Calculated properties

Formula & Symmetry & Method & Magnetic moment per atom [μ_B/atom] \\
\hline
Ti2SbO2 & I4/mmm & r2SCAN & 0.00 \\
Ti6ON2 & Pnnm & r2SCAN & 0.00 \\
AlCrO3 & R-3 & r2SCAN & 0.00 \\
Sc2BiSe & R-3m & r2SCAN & 0.00 \\
Li2Sn2Se3 & R-3m & r2SCAN+rVV10 & 0.00 \\
CuZn2(AsO4)2 & P-1 & r2SCAN+U & 0.00 \\
Ta11W5 & Pm & r2SCAN+rVV10 & 0.00 \\
ZrIrBi & F-43m & r2SCAN & 0.00 \\